[DFT (PBEsol)] Ti₃Mn₃N (Fd3̄m, No. 227): total magnetic moment per atom = 0.00 Bohr magnetons per atom
[DFT (r2SCAN)] Hf3ZrCrFeAl6 (P3m1): total magnetic moment per atom = 0.08 Bohr magnetons per atom
[DFT (r2SCAN)] BaSr2Mn4Cd2As4 (I4/mmm): total magnetic moment per atom = 0.00 Bohr magnetons per atom
[DFT (r2SCAN)] Cu9Ge (C2): total magnetic moment per atom = 0.00 Bohr magnetons per atom
[DFT (r2SCAN)] Li3La2V4O12 (P42/mmc): total magnetic moment per atom = 0.00 Bohr magnetons per atom
[r2SCAN+rVV10] PtOF₂ (Cc, No. 9): total magnetic moment per atom = 0.00 Bohr magnetons per atom
[r2SCAN+rVV10] 2H-NbTe2 (P63/mmc) (remark: the magnetic order is undecided): total magnetic moment per atom = 0.00 Bohr magnetons per atom
[r2SCAN+rVV10] TlSn₂Sb (Pmmn, No. 59): total magnetic moment per atom = 0.00 Bohr magnetons per atom
[r2SCAN+rVV10] Si(CN₂)₂ (Pn3̄m, No. 224): total magnetic moment per atom = 0.00 Bohr magnetons per atom
[r2SCAN+rVV10] GeRu₂O₇ (C2/c, No. 15): total magnetic moment per atom = 0.00 Bohr magnetons per atom
[r2SCAN+rVV10] LaY2P3 (P-3m1): total magnetic moment per atom = 0.00 Bohr magnetons per atom
[r2SCAN+U] Ti₂O₃ (Cc, No. 9): total magnetic moment per atom = 0.00 Bohr magnetons per atom
[r2SCAN+rVV10] Hf₂O₃Se (R3̄m, No. 166): total magnetic moment per atom = 0.00 Bohr magnetons per atom
[DFT (r2SCAN)] Hf₄Ni₅Sn₄ (P4̄3m, No. 215) (remark: the magnetic order is undecided): total magnetic moment per atom = 0.02 Bohr magnetons per atom
[r2SCAN+rVV10] AgSbTe (P3m1): total magnetic moment per atom = 0.00 Bohr magnetons per atom
[DFT (r2SCAN)] BaRh₂Si₂ (I4/mmm, No. 139): total magnetic moment per atom = 0.00 Bohr magnetons per atom
[DFT (r2SCAN)] Be6BO6N (R3m): total magnetic moment per atom = 0.00 Bohr magnetons per atom
[DFT (r2SCAN)] Mn₄Co₈Ge₃P (Pm3̄m, No. 221): total magnetic moment per atom = 1.31 Bohr magnetons per atom
[r2SCAN+rVV10] BiCdO₂Br (I4mm, No. 107): total magnetic moment per atom = 0.00 Bohr magnetons per atom
[DFT (r2SCAN)] WRe3 (P42/mmc): total magnetic moment per atom = 0.00 Bohr magnetons per atom
[DFT (r2SCAN)] CuHf₂O₅ (Pnma, No. 62): total magnetic moment per atom = 0.00 Bohr magnetons per atom
[DFT (r2SCAN)] Sr₃Au₂O₄ (C2/m, No. 12): total magnetic moment per atom = 0.00 Bohr magnetons per atom
[hybrid DFT (HSE06)] CoAl₃O₆ (R32, No. 155): total magnetic moment per atom = 0.00 Bohr magnetons per atom
[r2SCAN+rVV10] RbHg₂Cd₂As₃ (Pmmm, No. 47): total magnetic moment per atom = 0.00 Bohr magnetons per atom